Computed values

O vacancy near the interface of orthorhombic Hf<sub>0.5</sub>Zr<sub>0.5</sub>O<sub>2</sub>(100) on amorphous SiO<sub>2</sub>, o-Hf<sub>0.5</sub>Zr<sub>0.5</sub>O<sub>2</sub>, 1.8 Å from interface 1, 2×Hf + 1×Zr coordination / HISS (remark: one site in one model; one charge is only metastable; the defect moves or rebonds away from this site; the same calculation in HSE06 missed its lab check) / thermodynamic transition level (+2/+1) with respect to the valence band maximum of orthorhombic Hf<sub>0.5</sub>Zr<sub>0.5</sub>O<sub>2</sub>: 6.71 eV
O vacancy near the interface of orthorhombic Hf<sub>0.5</sub>Zr<sub>0.5</sub>O<sub>2</sub>(100) on amorphous Al<sub>2</sub>O<sub>3</sub>, a-Al<sub>2</sub>O<sub>3</sub> side, 0.0 Å from interface 1, local coordination 2 Al + 1 Hf + 1 Zr / HISS (remark: one site in one model; the glass itself may hold the carrier; the same calculation in HSE06 missed its lab check) / thermodynamic transition level (0/-1) with respect to the valence band maximum of orthorhombic Hf<sub>0.5</sub>Zr<sub>0.5</sub>O<sub>2</sub>: 6.00 eV